Calculated properties

Formula  Space group  Case  Functional  Remark  Formation energy per step-edge period [meV]  Step energy per unit length [meV/Å]
Co  Fm-3m  B step edge (close-packed, triangular microfacet) on the (111) face, no reconstruction, monolayer-high, from the (331) vicinal surface with 5.0 Å wide terraces  DFT-PBEsol  the same calculation in r2SCAN+rVV10 missed its lab check  469  191.4